rev-vdW-DF2 run on SiH3N(CH3)2 on Ni/Si-terminated NiSi(111) with 6.9 preadsorbed Cl atoms/nm², surface cell area 1.16 nm² finished: q_ads (Bader) = 0.22 e, adsorption-induced work function shift Δφ = -0.84 eV, top harmonic vibrational frequency of the adsorbed species = 3024 1/cm
DD-r²SCAN run on Si2N2O (space group Cmc21), N on O's site next to O on N's site, in its lowest form at each charge (remark: the supercell may bias an open shell's anisotropy; not checked against measurements) finished: dE_f/dε_∥ ((001) biaxial strain, tension positive, charge state +1, EF = E_VBM) = -2 meV/%, rate of change of formation energy with axial tensile strain, stress applied along [100] only, charge +1, electron chemical potential at the valence band maximum = -9 meV/%
HSE06-D3(BJ)//r²SCAN+rVV10 with a CCSD(T) cluster correction run on H-passivated diamond(111), reaction NH2(g) + H* → NH3(g) (abstraction by a radical) at a surface C atom, 0.88 nm² surface cell (remark: r2SCAN+rVV10 missed its lab check on barriers) finished: activation energy from the adsorbed state = 0.36 eV, ΔE‡ measured from the infinitely separated reactants = 0.25 eV, backward barrier from the adsorbed products = 0.74 eV, energetic span of the reaction path, desorption included (largest rise from any state to a later one) = 0.36 eV
LC-ωPBE-D3(BJ)/SMD//B3LYP-D4 run on H3PO4 attack on Si(OH)3-OH in water with cleavage of the Si-O bond, +1 explicit H2O, [etchant] = 1 M, associative route (remark: this method missed its lab check) finished: ΔG‡(25 °C, largest rise from reactants or any earlier minimum) = 53.3 kJ mol⁻¹, log10 of the Eyring rate constant per bond (s⁻¹) at 25 °C and 1 M etchant = 3.5
r²SCAN + one-dimensional multiphonon theory with HSE06 coupling run on rutile titanium dioxide, technetium atom occupying a titanium lattice site (Tc_Ti), net magnetization 3 μB (q = 0), 2 μB (q = -1) (remark: one charge would lose its carrier to a band; depends on the cell's size; from an extrapolated curve; such values missed their lab check badly, and real capture can be far faster) finished: electron-capture cross section of the 0 charge state at 300 K, direct multiphonon process = 4.2e-17 cm²
HSE06 on r²SCAN geometries run on amorphous Ga-Zn-O with Ga:Zn = 2:1, Ga atom (bonded to 4 O; 3.75 Å from the defect) at an O vacancy holding two H (charge 0; as two H on metals; the missing O was bonded to 3 Ga; nearest metals Ga at 1.8 Å, Ga at 2.1 Å, Ga at 2.2 Å, Zn at 3.4 Å and Ga at 3.5 Å) (remark: such values missed their lab check; a learned potential made the glass) finished: gallium-71 quadrupolar coupling C_Q = 25.4 MHz
HSE06 on r²SCAN geometries run on amorphous In-Zn oxide (In:Zn = 1:3), Zn atom (bonded to 4 O; 2.68 Å from the defect) at interstitial H (charge -1; as a hydroxyl; nearest metals In at 2.6 Å, Zn at 2.7 Å, In at 2.7 Å, Zn at 2.9 Å and Zn at 2.9 Å) (remark: such values missed their lab check; a learned potential made the glass; it may ionize in a larger cell; metals trap two of the electrons, and in HSE06 such forms are almost never as stable as charge +1; includes a lasting rearrangement of the glass) finished: QCC C_Q for Zn-67 = 17.6 MHz
DFT (r2SCAN) run on V_Al defect in the interface region of Al2O3 on Al0.25Ga0.75N(0001), depth 0.8 Å in Al0.25Ga0.75N, interface 1 = Ga-polar (0001) Al0.25Ga0.75N meeting Al2O3, 3 N + 1 O nearest neighbours (remark: one site in one model; shallow levels aren't counted; the defect moves or rebonds away from this site; includes a wider rearrangement of the stack) finished: most stable defect charge state with the Fermi energy at the valence-band maximum of Al0.25Ga0.75N = 3 e, charge state with the lowest formation energy for EF at the CBM of Al0.25Ga0.75N = -3 e
PBEsol ΔSCF on r²SCAN geometries run on monoclinic gallium oxide, mercury atom occupying a gallium lattice site (Hg_Ga), charge -1, on the Ga site with 6 O at 1.94 to 2.07 Å, atom: O with 2 Ga at 1.80 Å and 1 Hg at 2.19 Å, 2.2 Å from the defect (remark: such values missed their lab check) finished: O 1s XPS chemical shift vs. the equivalent site in the defect-free crystal = -0.96 eV, ΔEB(O 1s) relative to the perfect-crystal O site average = -0.85 eV
hybrid DFT (HSE06) run on zinc-blende ZnSe, indium–chlorine complex (In_Zn–Cl_Se), lowest-energy structure taken separately for each charge (remark: the pair may not be bound; not checked against measurements) finished: ΔE_form at ε_vol = -1.5% (hydrostatic), q = +2, EF at VBM = 137 meV, ΔE_form at ε_vol = +1.5% (hydrostatic), q = +2, EF at VBM = -137 meV, E_f(ε) − E_f(0) for charge state q = +2 with EF at the VBM, biaxial strain ε = -2% in the (001) plane, most favorable orientation = 263 meV, E_f(ε) − E_f(0) for charge state q = +2 with EF at the VBM, biaxial strain ε = +2% in the (001) plane, most favorable orientation = 30 meV, E_form(ε = -1%) − E_form(ε = 0), uniaxial σ ∥ [110], q = +2, EF = EV, lowest-energy orientation = 124 meV, E_form(ε = +1%) − E_form(ε = 0), uniaxial σ ∥ [110], q = +2, EF = EV, lowest-energy orientation = 7 meV
PBE0-D3(BJ)//ωB97X-D3(BJ) run on pre-reactive complex for the protonolysis reaction CuCl + HBr → CuBr + HCl in the gas phase, 2S+1 = 1 (remark: not checked against measurements) finished: H_rel (298 K, separated reactants as zero) = -87.1 kJ mol⁻¹
DD-PBE0 on HSE06 geometries run on monoclinic hafnium oxide, titanium–nitrogen complex (Ti_Hf–N_O), S = 1/2 center of charge +2 and roughly C1 symmetry, on the O site coordinated by 3 Hf at 2.08 Å on average finished: spin population summed over all Hf atoms = 0.01 electrons, spin population summed over all N atoms = 0.79 electrons, spin population summed over all O atoms = 0.23 electrons, spin population summed over all Ti atoms = -0.04 electrons